Simulation summary

HISS predicts that a substitutional Zn on the site of a threefold Al with three N neighbours, near an interface of Si3N4 on polar Al0.25Ga0.75N (in the Al0.25Ga0.75N layer, 0.7 Å from its metal-polar (0001) boundary with Si3N4 (interface 1)) (remark: one site in one model; one charge is only metastable; the same calculation in HSE06 missed its lab check) has a defect transition level (0/-1) above E_V of Al0.25Ga0.75N of 4.76 eV and a defect transition level (-1/-2) above E_V of Al0.25Ga0.75N of 5.36 eV.